## O-for-C substitution in the near-interface region of SiO2 on polar-oriented 4H-SiC, interface 1: SiO2 on Si-face 4H-SiC(0001), depth in SiC: 0.5 Å, nearest neighbors of site: 4 Si
r2SCAN meta-GGA results
remark: one site in one model; shallow levels aren't counted; its depth differs with its charge
thermodynamically stable charge state with E_F at the 4H-SiC valence band maximum: 2 e
lowest-formation-energy charge state at the 4H-SiC conduction band minimum: 0.00 e